DFT results

Ga6P4AsSb [Pm], S substituting for As, 1 in 4 / r²SCAN+D4 (remark: doubtful) / substitution energy 0.30 eV
Co1 In8 Y2 [Cmmm, No. 65], substitutional Hf on the Y site, 1 in every 6 substituted / r²SCAN+rVV10+SOC / substitution energy 1.61 eV
Pd5 Pt1(11-20) slab [P-6m2, No. 187], d_slab = 8.2 Å / HSE06 (remark: doubtful: it includes the strain energy of another functional's geometry) / surface formation energy 1.63 J m-2
Ag1 La1 S1 Se2 Sr1 [Cmcm, No. 63], substitutional As on the Se site, 1 in every 12 substituted / r²SCAN / calculated HOMO-LUMO gap 0.000 eV
P2 Sb12 Se14 Te7 [P1, No. 1], dopant pair: middle / TM (remark: doubtful: it includes the strain energy of another functional's geometry) / defect pairing energy (negative when pairing is favourable) 0.062 eV
Au1 O1 [C2/c, No. 15] / AM05 / density of states within about 0.4 eV of the Fermi energy 0.234 states/eV per atom
Cu1 Mn1 Se4 Sn1 Zn1 [C2, No. 5] / r²SCAN / magnetic moment per atom 0.52 μB/atom
YCu2Si2 [Fmmm] / HSE12s / calculated band-gap energy 0.00 eV
B1 MgO, substitutional Ti on the Mg site, 1 in every 27 substituted / r²SCAN+D3(BJ)-ATM / calculated largest energy gap near the Fermi level 4.947 eV / calculated HOMO-LUMO gap 0.000 eV; vs experiment: undoped MgO (rock salt, Fm-3m): band gap 7.7 eV
YScPd [Pnma], (001) surface, 4.2 Å film / MS1 / density of states within about 0.2 eV of the Fermi energy 0.701 states/eV per atom
Ag5 Cu3 [I4mm, No. 107] / PBEsol / density of states within about 0.2 eV of the Fermi energy 0.253 states/eV per atom / isotropic shear modulus μ (Hill approximation) 37.29 GPa / modulus of elasticity (Hill average) 102.3 GPa / C11 163.0 GPa / C12 116.7 GPa / C13 121.9 GPa
Co4 In5 Ni1(110) slab [P4/mmm, No. 123], d_slab = 6.5 Å / r²SCAN / magnetic moment per atom 0.69 μB/atom
Ge1 Te2 Y3(100) slab [Immm, No. 71], d_slab = 6.3 Å / r²SCAN / workfunction 3.33 eV
PbSnSSe [Cm] / r²SCAN / calculated minimum direct band gap 0.307 eV
P1 Pd6 Sn2 [P31m, No. 157], neutral Pd vacancy defect (10-fold site), 27 atoms per supercell / rev-vdW-DF2 / density of states within about 0.4 eV of the Fermi energy 0.296 states/eV per atom
Sn2 Ta1 Ti3(10-10) slab [P-3m1, No. 164], d_slab = 12.1 Å / HSE06 (remark: doubtful: it includes the strain energy of another functional's geometry) / surface formation energy 1.84 J m-2